Calculated properties

amorphous InGaZnO4 (a-InGaZnO4), O atom (bonded to 1 In and 3 Zn; 3.90 Å from the defect) at an O vacancy holding one H (charge +1; as H on metal; the missing O was bonded to 1 In, 1 Ga and 1 Zn; nearest metals Ga at 1.8 Å, Zn at 2.1 Å, In at 2.4 Å, Zn at 3.0 Å and Ga at 3.5 Å); DFT-r2SCAN (remark: not checked against measurements; a learned potential made the glass; includes a lasting rearrangement of the glass; without the cell's charged background, about 0.2 eV higher per unit of positive charge; with the core hole its sign may differ); initial-state O 1s binding-energy shift (relative to its element's mean in the defect-free film): -0.21 eV; initial-state O 1s binding-energy shift (relative to the same atom without the defect): 0.26 eV